Simulation summary

We ran PET-MAD (a learned potential) on oxygen on a monolayer of Ti on Ir(111) and found that its O adsorption energy at 1/4 ML coverage is -6.45 eV, its E_ads(O) from 1/4 to 1/2 ML is -6.41 eV, its differential E_ad of O (θ from 1/2 to 1 ML) is -5.66 eV and its vertical vibrational frequency of oxygen at a coverage of 1/4 monolayer is 519 cm-1.
When oxygen on Pt(111) is calculated with HSE06, the O adsorption energy at 1/4 ML coverage is -1.10 eV, the E_ads(O) from 1/4 to 1/2 ML is -0.64 eV, the differential E_ad of O (θ from 1/2 to 1 ML) is 0.649 eV and the work function change at 1/4 ML is 0.15 eV.